With rVV10, we obtain for C2MgN2Se2 (space group P2_1/c) (at 3 gigapascals) (remark: doubtful) an effective mass of electrons of 1.22 m₀. Calculations on LiAuAl2Se4 (space group I-42m) with TASK yield an effective mass of electrons of 0.27 m₀. With MS2, we obtain for zircon-type YbAsO4 (-1.5% [001] uniaxial strain) an effective mass of electrons of 0.41 m₀. Calculations on Lu2InGa2N5 (space group I4mm) with r2SCAN+rVV10 yield an effective mass of electrons of 0.24 m₀. Calculations on FeSbTe (space group P2_1/c) (+2.25% [100] uniaxial strain) with HSE06 hybrid DFT (remark: doubtful) yield an effective mass of electrons of 0.95 m₀. Calculations on ordered Mg0.8Zn0.2S (space group R3m) (-0.75% [11-20] uniaxial strain) with r2SCAN meta-GGA yield an effective mass of electrons of 0.27 m₀. Calculations on RbKSrCr2O8 (space group R3m) (+4.5% equibiaxial strain in (0001)) with HSE06 hybrid DFT yield an effective mass of electrons of 2.74 m₀. With r2SCAN meta-GGA, we obtain for CdHgZn2Te2Se2 (space group P1) (on the lattice of MgHgZn2Te2Se2) an effective mass of electrons of 0.08 m₀. With DFT-LDA, we obtain for Ga4Al3As7 (space group R3) (at 6 gigapascals) (remark: doubtful: the result may owe much to the strain of another method's geometry) an effective mass of electrons of 0.33 m₀. With r2SCAN+SOC, we obtain for Sc3Ga2Al2N7 (space group R3m) an effective mass of electrons of 0.45 m₀. With HSE06+D3, we obtain for C7H8N2O2 (space group Cc) an effective mass of electrons of 2.78 m₀. Calculations on KMgIrCl6 (space group P312) (on the lattice of RbMgIrCl6) with r2SCAN meta-GGA (remark: doubtful) yield an effective mass of electrons of 5.93 m₀.